DFT results

Formula  Symmetry  Method  Result
Ca3Y5P4  R3m  r²SCAN  density ρ 3.22 g/cc; cohesion energy 4.55 eV atom⁻¹
IrAsTe  #198  r2SCAN+D4  mean atomic volume 20 A^3/atom